Q: What does DFT (r2SCAN) give for MnAgS2 (I-42d)?
A: The volume is 21.6 A^3/atom.

Task: estimate the hybrid DFT (HSE06) result for WHfZn2Mg2La2O12 (P2/c).
Answer: computed minimum vertical gap between the valence and conduction bands 3.84 eV

Q: What does r2SCAN+rVV10 give for KB2C4N (P1)?
A: The computed minimum vertical gap between the valence and conduction bands is 0.06 eV.

Task: estimate the DFT (r2SCAN) result for SnGaNi (Cmce).
Answer: net spin moment 0.00 μB per atom

Task: estimate the r2SCAN+rVV10 result for In4SbSe3 (I4/mmm).
Answer: incompressibility 61 GPa

Q: What does DFT (r2SCAN) give for Ga2Mn (P-1)?
A: The incompressibility is 73 GPa.

Q: What does DFT (r2SCAN) give for BaTi9C6O6 (C2/m)?
A: The volumetric mass density is 4.57 g/cc, the decomposition energy ΔEd (compound minus competing phases) is 25 meV per atom, the crystal binding energy relative to isolated atoms is 6.90 eV/atom and the electronic DOS g(EF) is 0.14 per eV per atom.

Q: What does r2SCANh give for Ga15In16Si2P31 (Pm)?
A: The computed energy band gap is 0.79 eV.

Q: What does DFT (r2SCAN) give for YZrN2 (R-3m)?
A: The E_form is -1.97 eV/atom.

Q: What does DFT (LDA) give for Au5Zn (C2/m)?
A: The E_form is -0.09 eV/atom.

Task: estimate the DFT (r2SCAN) result for Nb3VO10 (Imm2).
Answer: net spin moment 0.00 μB per atom

Q: What does DFT (r2SCAN) give for NbIrTi6Sr16O32 (P-1) (remark: or more)?
A: The effective electron mass mn* in the direction of largest mass is 50 m_0 and the largest principal effective mass of holes is 50 m_0.

Q: What does DFT (r2SCAN) give for Zr3TiN5 (Cm)?
A: The E_form is -1.79 eV/atom.

Q: What does DFT (r2SCAN) give for CdMgS2 (R-3m)?
A: The E_form is -1.19 eV/atom.

Q: What does hybrid DFT (HSE06) give for Cd5O2(PO4)2 (P21/c)?
A: The computed minimum vertical gap between the valence and conduction bands is 3.21 eV and the computed electronic band gap Eg with SOC included is 3.11 eV.

Q: What does DFT (r2SCAN) give for the (111) AgCa2Si3 surface (Fmmm) (remark: on (111), N next to Ag and Ca, H to Si)?
A: The E_ads(dissociated NH3, adjacent fragments, r2SCAN) is -0.61 eV.